Calculated properties

TaSiAs(100) surface [#129], 5.2 Å thick layer; PBE; density of states N(E) averaged over approximately EF ± 0.2 eV: 0.779 states/eV per atom